First-principles data

Crystal; System; Functional; Remark; Result
an O vacancy with added H near the interface of amorphous SiO2 on amorphous InGaZnO4 (model 2); 3.4 Å into the amorphous InGaZnO4 from interface 2; TASK; "one site in one model; a metastable level in HSE06; the glass itself may hold the carrier; the passivant doesn't stay bonded at the defect; includes a wider rearrangement of the stack; the same calculation in HSE06 missed its lab check"; thermodynamic charge-state transition energy (+2/+1) measured from the valence band top of amorphous InGaZnO4 0.92 eV
O vacancy with 2 neighboring O replaced by 2 N, near the a-Al2O3/a-InGaZnO4 interface; 2.0 Å into the amorphous Al2O3 from interface 1; DFT-r2SCAN; "one site in one model; one charge is only metastable; the glass itself may hold the carrier; includes a wider rearrangement of the stack; the same calculation in HSE06 missed its lab check"; thermodynamic charge-state transition energy (+1/0) measured from the valence band top of amorphous InGaZnO4 2.16 eV